DFT-r2SCAN gives Nb3W2Mo4 (P-3m1) a formation energy from the elements of -0.10 eV atom⁻¹.
DFT-r2SCAN predicts that the gallium aluminum nitride Ga₂AlN₃ (Imm2) has a κL along a at room temperature (BTE, r2SCAN) of 149.77 W/(m K), a lattice thermal conductivity along the b axis at room temperature (BTE, r2SCAN) of 114.24 W/(m K), a r2SCAN BTE lattice thermal conductivity along c at room temperature of 116.93 W/(m K), a κ-weighted median phonon MFP (r2SCAN, BTE, 300 K) of 376.2 nm, an isotopically pure average lattice thermal conductivity at room temperature (r2SCAN, BTE) of 137.00 W/(m K) and a four-phonon contribution to the total scattering rate of heat-carrying phonons at room temperature (BTE, r2SCAN) of 2.5 %.
r2SCAN+rVV10 predicts that CaY2O2 (I4/mmm) has a rigidity modulus of 25 GPa and a Young's modulus (Y) of 64 GPa.
AMSET, without screening, in r2SCAN with spin-orbit coupling gives the bismuth rhodium telluride BiRhTe (P2₁3) (temperature: 600, carriers: electrons, doping: 19) an n-type Seebeck coefficient S (10¹⁹ cm⁻³, 600 K, AMSET) of 80 μV K⁻¹.